{"compound": "BCCl2NSr3", "space_group": "Pnma, orthorhombic", "method": "r2SCAN meta-GGA", "EFG Vzz (B) [×10²¹ V/m²]": -3.32, "EFG asymmetry parameter η at the B site": 0.02, "magnitude of CQ(B) [MHz]": 3.25, "highest B NQR frequency [MHz]": 1.63, "EFG Vzz (C) [×10²¹ V/m²]": -1.62, "EFG asymmetry parameter η at the C site": 0.23}
{"compound": "Ba2SrS3", "space_group": "Immm", "method": "r²SCAN+rVV10", "EFG Vzz (Ba) [×10²¹ V/m²]": 1.69, "EFG asymmetry parameter η at the Ba site": 0.59, "magnitude of CQ(Ba) [MHz]": 9.64, "highest Ba NQR frequency [MHz]": 5.09, "EFG Vzz (Sr) [×10²¹ V/m²]": 2.20, "EFG asymmetry parameter η at the Sr site": 0.71}
{"compound": "BiCl8TlZn2", "space_group": "R-3, rhombohedral", "method": "r²SCAN+rVV10", "EFG Vzz (Zn) [×10²¹ V/m²]": -5.08, "EFG asymmetry parameter η at the Zn site": 0.00, "magnitude of CQ(Zn) [MHz]": 15.0, "highest Zn NQR frequency [MHz]": 4.50}
{"compound": "FeLa3MnS7", "space_group": "P63, hexagonal", "method": "r2SCAN meta-GGA", "EFG Vzz (La) [×10²¹ V/m²]": 10.5, "EFG asymmetry parameter η at the La site": 0.72, "magnitude of CQ(La) [MHz]": 52.5, "highest La NQR frequency [MHz]": 10.6, "EFG Vzz (Mn) [×10²¹ V/m²]": -0.54, "EFG asymmetry parameter η at the Mn site": 0.00}